Task: estimate the GGA-PBE result for a neutral O vacancy (next to 3 La, 3 Lu and 6 O) in La2Y2Lu2O9 in P3m1, no. 156 (45-atom supercell, elemental reference states).
Answer: formation enthalpy 6.1 eV

Task: estimate the r2SCAN+rVV10 result for a neutral Mg vacancy in cubic perovskite RbMgF3 (40-atom supercell, elemental reference states).
Answer: formation enthalpy 13.9 eV

Q: What does MACE-MPA-0 (machine-learned potential) give for a neutral Se vacancy (site 6 of 7) in Mo4SSe7 in P3m1, no. 156 (36-atom supercell, elemental reference states) (remark: doubtful: it includes the strain energy of another functional's geometry)?
A: The formation enthalpy is 2.3 eV.

Task: estimate the PET-OMAD-S (machine-learned potential) result for a neutral S vacancy in TiS2 in P-3m1 (27-atom cell, S-rich) (remark: doubtful: it includes the strain energy of another functional's geometry).
Answer: formation enthalpy 1.8 eV

Task: estimate the SevenNet-0+D3(BJ) (machine-learned potential) result for a neutral Li interstitial in GeSiO4 in P21 (24-atom cell, from the pure elements).
Answer: formation enthalpy -1.4 eV

Q: What does GGA-PBEsol give for a neutral S vacancy in Hf2S in P63/mmc, no. 194 (24-atom cell, Hf-rich growth conditions)?
A: The formation enthalpy is 1.1 eV.

Task: estimate the BLYP result for a neutral C vacancy (site 1 of 4) in Si5C4Ge in Cm, no. 8 (30-atom supercell, elemental reference states) (remark: doubtful: it includes the strain energy of another functional's geometry).
Answer: formation enthalpy 3.0 eV

Task: estimate the DFT-LDA result for neutral antisite Tl on the Pd sublattice (12-fold site) in Pd5TlAs in P4/mmm, no. 123 (28-atom supercell, elemental reference states) (remark: doubtful: it includes the strain energy of another functional's geometry).
Answer: formation enthalpy 1.2 eV

Q: What does PET-OMAD-S (machine-learned potential) give for neutral antisite Au on the Pt sublattice in Ba2PtAuAs2 in P-6m2, no. 187 (24-atom supercell, elemental reference states)?
A: The formation enthalpy is 0.1 eV.

Task: estimate the GGA-PBE result for a neutral Ca vacancy in C15 CaPt2 in Fd-3m (24-atom cell, Ca-rich).
Answer: formation enthalpy 2.3 eV

Task: estimate the SevenNet-l3i5 (machine-learned potential) result for neutral interstitial N in HgIn in R-3m, no. 166 (32-atom cell, Hg-rich growth conditions).
Answer: formation enthalpy 1.4 eV

Task: estimate the GGA-PBEsol result for a neutral Mo vacancy in MoRu7 in Cmm2, no. 35 (32-atom cell, Mo-rich growth conditions).
Answer: formation enthalpy 3.2 eV

Q: What does PET-OMat-S (machine-learned potential) give for neutral antisite Ni on the Mn sublattice in MnCoNi6 in P4/mmm, no. 123 (32-atom supercell, elemental reference states)?
A: The formation enthalpy is 0.5 eV.

Q: What does r²SCAN give for a neutral Si vacancy (site 6 of 8) in Ge3Si4 in Cm, no. 8 (42-atom cell, Si-rich growth conditions) (remark: doubtful: it includes the strain energy of another functional's geometry)?
A: The formation enthalpy is 3.3 eV.

Q: What does PET-OMAD-S (machine-learned potential) give for neutral interstitial H in Ta2TiC3 in Immm, no. 71 (30-atom supercell, elemental reference states)?
A: The formation enthalpy is 1.5 eV.

Task: estimate the AM05 result for neutral interstitial H in TaNb3PN3 in Pm, no. 6 (32-atom supercell, elemental reference states) (remark: doubtful: it includes the strain energy of another functional's geometry).
Answer: formation enthalpy 0.1 eV

Task: estimate the SevenNet-l3i5 (machine-learned potential) result for neutral antisite Si on the Sn sublattice (site 1 of 2) in SnSi2Ge3 in P3m1, no. 156 (36-atom supercell, elemental reference states).
Answer: formation enthalpy -0.1 eV

Q: What does PET-OMat-S (machine-learned potential) give for a neutral Pt self-interstitial in PtNi3Si4 in Pmc21, no. 26 (32-atom supercell, elemental reference states)?
A: The formation enthalpy is 0.4 eV.

Task: estimate the r2SCAN+rVV10 result for neutral antisite Ge on the Sn sublattice in Si2GeSn in P-4m2, no. 115 (32-atom supercell, elemental reference states) (remark: doubtful: it includes the strain energy of another functional's geometry).
Answer: formation enthalpy -0.1 eV

Q: What does MACE-MPA-0+D3(BJ) (machine-learned potential) give for a neutral O vacancy in cubic antiperovskite Li3OBr (40-atom supercell, elemental reference states)?
A: The formation enthalpy is 5.7 eV.

Task: estimate the PET-MAD-S 1.6+D3(BJ) (machine-learned potential) result for a neutral Hf-on-Zr antisite in Hf2ZrS3Se3 in P3m1 (36-atom cell, from the pure elements).
Answer: formation enthalpy 0.0 eV

Q: What does rev-vdW-DF2 give for neutral antisite Sb on the Ge sublattice in GeSb2Te4 in R3m, no. 160 (28-atom supercell, elemental reference states)?
A: The formation enthalpy is 0.4 eV.

Task: estimate the GGA-PBE result for a neutral Sb vacancy in YLaSb2Te2 in P4mm (24-atom cell, from the pure elements) (remark: doubtful: it includes the strain energy of another functional's geometry).
Answer: formation enthalpy 0.7 eV

Q: What does MACE-MPA-0 (machine-learned potential) give for neutral interstitial H in BaSrNb2O6 in Cmmm, no. 65 (30-atom supercell, elemental reference states)?
A: The formation enthalpy is 1.2 eV.